Within LAK + defect scattering theory, In on the Sc site (InSc) in scandium trialuminide (space group Pm-3m) (remark: not checked against measurements) is found to have a residual resistivity per atomic percent in the dilute limit of 16.0 μΩ cm per at.%.
Os on Al's site in Al (space group Fm-3m) was studied in PBEsol + defect scattering theory, where its residual resistivity per atomic percent in the dilute limit equals 6.07 μΩ cm per at.%.